Calculated properties

We ran PET-MAD-S 1.6 (machine-learned potential) on Al3BAs3P (Cm, No. 8) and found that its longitudinal speed of sound in a polycrystal is 6.499 km/s, its transverse speed of sound in a polycrystal is 3.870 km/s and its elastic Debye temperature is 471.3 K.
We ran HSE06 hybrid DFT on Nb2WSi3Ge3 (C2, No. 5) and found that its longitudinal speed of sound in a polycrystal is 6.819 km/s, its transverse speed of sound in a polycrystal is 4.218 km/s and its elastic Debye temperature is 563.9 K.
When CuAgB2C8N8 (F-43m, No. 216) is calculated with GGA-PBEsol, the longitudinal speed of sound in a polycrystal is 5.703 km/s, the transverse speed of sound in a polycrystal is 1.697 km/s and the elastic Debye temperature is 224.4 K.
We ran DFT-LDA on NbCo4Ag (F-43m, No. 216) and found that its longitudinal speed of sound in a polycrystal is 6.151 km/s, its transverse speed of sound in a polycrystal is 3.242 km/s and its elastic Debye temperature is 474.0 K.
We ran GGA-PBEsol on MnFeCoPd (P4mm, No. 99) and found that its longitudinal speed of sound in a polycrystal is 5.582 km/s, its transverse speed of sound in a polycrystal is 2.862 km/s and its elastic Debye temperature is 416.2 K.
When HfVMnSi2 (C2/m, No. 12) is calculated with r2SCAN meta-GGA, the longitudinal speed of sound in a polycrystal is 5.986 km/s, the transverse speed of sound in a polycrystal is 3.471 km/s and the elastic Debye temperature is 470.5 K.
When TiV2Ir (F-43m, No. 216) is calculated with PET-OMat-S (machine-learned potential), the longitudinal speed of sound in a polycrystal is 5.495 km/s, the transverse speed of sound in a polycrystal is 2.759 km/s and the elastic Debye temperature is 381.4 K.
We ran HSE06 hybrid DFT on ordered VZn1.5Hg0.5Ga (Fmmm, No. 69) and found that its longitudinal speed of sound in a polycrystal is 4.920 km/s, its transverse speed of sound in a polycrystal is 2.770 km/s and its elastic Debye temperature is 373.1 K.